Calculated properties

compound	space group	system	method	remark	result
electron-attachment-induced cleavage of vapor-phase SiHFI into neutral SiFI and the atomic hydrogen anion	-	-	PBE0-D3(BJ)//ωB97X-D3(BJ)	not checked against measurements	0 K thermochemical limit for the reaction 1.43 eV
CuAl	C2/m	Ru on Al's site, the 4i Al site whose nearest neighbor is Cu at 2.50 Å, cell with β = 125°	GGA-PBEsol	not checked against measurements	ΔE_f relative to the most stable Ru site (Cu-rich limit set by E_f = 0 for a native defect) 2.38 eV; ΔE_f relative to the most stable Ru site (Al-rich limit set by E_f = 0 for a native defect) 3.31 eV; defect formation energy relative to the lowest-energy Ru site, with chemical potentials halfway between their extremes 2.85 eV
a-GaZnO (Ga:Zn = 5:1)	-	O atom (bonded to 2 Ga and 1 Zn; to 3 Ga and 1 Zn without the defect; 3.19 Å from the defect) at an O vacancy (charge 0; the missing O was bonded to 2 Ga and 2 Zn; nearest metals Zn at 1.6 Å, Ga at 1.6 Å, Zn at 2.2 Å, Ga at 2.3 Å and Ga at 3.2 Å)	r²SCAN	such values missed their lab check; a learned potential made the glass	¹⁷O NMR quadrupolar coupling parameter C_Q 5.20 MHz; quadrupolar asymmetry parameter η_Q 0.48
uncovered (111) face of copper	-	I atom (bonded to 3 Cu of the surface; one of 4 alike) of reacted GeI4 (split into GeI (on Cu) and 3 × I (on Cu)), adsorbate coverage of 1.14 per nm²	r2SCAN ΔSCF on r2SCAN+rVV10 geometries	its lab check passed, but had no case like this; other products may be lower	binding energy of the I 3d5/2 photoemission line (zero at the Fermi level, calibrated using one measured line) 619.33 eV
methylated a-SiO2 (SiOCH model) with 2.8 Si-CH3 and 1.4 OH per nm²	-	reaction O-H* + Mo(PhEt)2 → O-Mo(PhEt)(PhEt·H)* (Mo(PhEt)2 = bis(ethylbenzene)molybdenum), 1.45 nm² supercell, gas pressure 10 Pa	transition-state theory on ωB97M-V//r2SCAN+rVV10	r2SCAN+rVV10 missed its lab check on sticking probabilities; a lower path may exist; one patch of a glass that a learned potential made; the saddle may be that of another motion; the slab may have a lower form	Arrhenius activation energy for reaction from the adsorbed state (250 °C) 1.69 eV; log10 of the surface reaction rate constant relative to the adsorbed state, k in s⁻¹, T = 250 °C -3.4; lg(k_rev/s⁻¹), T = 250 °C 1.7; log10 of the site-normalized forward reaction rate in s⁻¹ at 250 °C, treating the reaction as irreversible -9.3
reaction Pt(CH3)2(CO)2(g) + SiH3N(CH3)2(g) → PtSi(s) + CH3NCH2(g) + 2 CO(g) + 2 H2(g) + 2 CH3(g)	-	-	r2SCAN+rVV10//rev-vdW-DF2	this method missed its lab check, putting depositions too far uphill	reaction energy (electronic) 3.92 eV; Δ_rG at 200 °C, p_i = 1 bar for every gas 0.24 eV; Δ_rG at 300 °C, p_i = 1 bar for every gas -0.42 eV; Δ_rG at 400 °C, p_i = 1 bar for every gas -1.07 eV
non-crystalline In–Ga–Zn oxide with [In]:[Ga]:[Zn] = 1:2:1	-	O atom (neighbours Zn at 1.92 Å (which has 4 O), Ga at 1.95 Å (5 O), In at 2.19 Å (5 O), In at 2.22 Å (6 O)), defect-free, melt-quenched sample 3	r2SCAN ΔSCF	not checked against measurements; a learned potential made the glass	O 1s BE shift vs. mean O BE of the defect-free film -0.36 eV
a 5-layer stack of WSe2 in AbA BcB AbA CaC AbA stacking	-	sites lettered from the bottom, anions in capitals	rev-vdW-DF2 with spin-orbit coupling	not checked against measurements	valence band maximum at the Γ point with respect to the top-surface vacuum level -5.021 eV; layer 1 character of the valence-band maximum (bottom layer = 1) 11 %; layer 2 character of the valence-band maximum (bottom layer = 1) 43 %; layer 3 character of the valence-band maximum (bottom layer = 1) 34 %; layer 4 character of the valence-band maximum (bottom layer = 1) 11 %; layer 5 character of the valence-band maximum (bottom layer = 1) 2 %
the gas-phase oxidative addition RhCp + SiH2Cl2 → Rh(SiH2Cl)CpCl	-	-	ωB97X-D3(BJ)	-	Hirshfeld charge at the Rh center of the product 0.29 e
polar orthorhombic (Pca21) Hf0.5Zr0.5O2 with Mg on 3.12% of the cation sites and compensating vacancies on 1.56% of the O sites	-	(111) film at +2% biaxial strain, one quasi-random Zr16Hf15MgO63 cell	r2SCAN+rVV10	-	calculated density 7.825 g/cc; effective frequency of the polar lattice vibrations 282 cm⁻¹
a-In-Ga-Zn-O (In:Ga:Zn = 1:3:2) containing an H_i defect	-	mean over sites, E_F = E_CBM, vs. ½H2	HISS	a learned potential made the glass; not checked against measurements; some of its traps are shallow in r2SCAN, and may ionise in a larger cell	energy required to form the defect in charge state -1 0.26 eV
gas-phase reaction Li(NMe2) → LiH + MeN=CH2	-	-	ωB97M(2)//PBE0-D3(BJ)	not checked against measurements; the saddle lies below the separated products	enthalpy of activation at 298 K (one step) 91.9 kJ mol⁻¹
gaseous InMe3(OMe2)⁺	-	doublet, cation of: (dimethyl ether)trimethylindium	ωB97X-D3(BJ)	-	Hirshfeld charge on In 0.66 e; least positive methyl ligand charge (Hirshfeld) -0.07 e; most positive Hirshfeld charge of an individual coordinated methyl group 0.19 e; Hirshfeld charge on the dimethyl ether ligand 0.29 e; Hirshfeld ρ_s(In) 0.12; Hirshfeld spin population per methyl ligand (minimum value) 0.04
non-crystalline In–Ga–Zn oxide with [In]:[Ga]:[Zn] = 5:1:3	-	O atom (bonded to 2 In and 2 Zn; 2.99 Å from the defect) at an O vacancy (charge +2; the missing O was bonded to 2 In and 2 Zn; nearest metals Zn at 2.3 Å, In at 2.6 Å, Zn at 2.8 Å, In at 2.8 Å and Ga at 3.1 Å)	HSE06 on r2SCAN geometries	such values missed their lab check; a learned potential made the glass; includes a lasting rearrangement of the glass; the sign means little, as η is near 1	¹⁷O NMR quadrupolar coupling parameter C_Q -2.16 MHz
pair of neutral Sc and Mo atoms in vacuum	-	lowest-lying electronic state obtained	scalar-relativistic r2SCAN	-	HOMO level at 1.2 Å separation -4.25 eV; HOMO level at 1.3 Å separation -3.41 eV; HOMO level at 1.4 Å separation -2.86 eV; HOMO level at 1.5 Å separation -2.52 eV; HOMO level at 1.6 Å separation -2.33 eV; HOMO level at 1.8 Å separation -3.67 eV
layered hexagonal GaN doped with 4.17 cat% B, held flat	-	in-plane cell vectors of the wurtzite phase's (0001) plane scaled by +1% biaxial strain, one special quasi-random Ga46B2N48 cell	GGA-PBEsol	the same calculation in HSE06 missed its lab check	calculated band-gap energy (counting any defect levels) 1.93 eV